Calculated properties

Compound; Symmetry; System; Functional; Remark; Result
AlHf4C3; No. 194; C-site N (site 1 of 2), with 4.17% nitrogen; GGA-PBEsol; -; average DOS within approximately ±0.4 eV of the Fermi level 0.229 states/eV per atom
Al5WNbTi; No. 123; Al-site Zn (next to 6 Al, 2 Nb, 2 Ti and 2 W), 1 in every 20 substituted; GGA-PBEsol; -; substitutional energy 0.16 eV
Fe5Si; No. 123; Si-site Pb, 1 in every 4 substituted; r²SCAN; doubtful: it includes the strain energy of another functional's geometry; substitutional energy 3.49 eV
Sn6Cu4AuCo(100); No. 12; 6.2 Å thick layer; GGA-PBEsol; -; γ_surf 1.12 J m⁻²